Calculations on a 2D sheet of BiSbSe$_{2}$Te with PBE yield a mean in-plane Young's modulus of the sheet of 55.29 N/m.